DFT results

HSE gives CoFeS₄ (space group P2/m, No. 10) a theoretical band gap of 0.00 eV.
r²SCAN predicts that Cr3PdP4 (space group Pm) has a shear modulus of 71.1 GPa, a Young's modulus of 172 GPa, a Poisson ratio of 0.21, a density of 5.73 g/cm³, a hydrostatic bulk modulus of 96.4 GPa and a universal anisotropy index of 0.27.
r2SCAN+rVV10 gives Tl₂CuRhBr₆ (space group Fm3̄m, No. 225) a nearest neighbours (Rh–Br) of 2.51 Å, a nearest neighbours (Cu–Br) of 2.57 Å and a nearest neighbours (Tl–Br) of 3.59 Å.
r²SCAN predicts that Sr₃FeN₃ (space group P6₃/m, No. 176) has a volume of 18.9 Å³ per atom.
r²SCAN gives Sr₁₅Pd₅O₂₄ (space group C2, No. 5) a volume of 14.6 Å³ per atom.
r²SCAN predicts that CuZnRhF6 (space group P42nm) has a volume of 12.0 Å³ per atom.
r²SCAN gives MgZr₂Ga (space group P4/mmm, No. 123) a quadrupole coupling size (Zr) of 16.3 MHz, a highest NQR line (Zr) of 4.77 MHz, a field gradient Vzz (Ga) of -4.10 ×10²¹ V/m², a field gradient's asymmetry (Ga) of 0.00, a quadrupole coupling size (Ga) of 17.0 MHz and a highest NQR line (Ga) of 8.49 MHz.
r2SCAN+rVV10 predicts that K₂NaGdCl₆ (space group Fm3̄m, No. 225) has a magnetisation of 0.28 T.
r2SCAN+rVV10 gives Pb₃(AsO₄)Br₃ (space group R3m, No. 160) a mean Bader charge (Pb) of 1.36 e, a mean Bader charge (As) of 2.79 e, a mean Bader charge (O) of -1.24 e and a mean Bader charge (Br) of -0.64 e.
r2SCAN+rVV10 predicts that BaSrGaGeN (space group P2₁/m, No. 11) has a quadrupole coupling size (N) of 1.17 MHz and a highest NQR line (N) of 1.08 MHz.
r2SCAN+rVV10 predicts that Ba2FeSbSe5 (space group Pnma) has an energy above hull of 0.0 meV/atom, a cohesive energy of 4.18 eV/atom, a density of 5.30 g/cm³ and a formation energy with spin-orbit coupling of -1.322 eV/atom.
r2SCAN+U predicts that CaNiSc₄O₈ (space group R3m, No. 160) has a bulk over shear modulus of 3.09, a longitudinal sound speed of 7.55 km/s, a transverse sound speed of 3.59 km/s, a mean sound speed of 4.04 km/s, a Debye temperature of 518 K and a minimum lattice thermal conductivity of 1.5 W/(m K).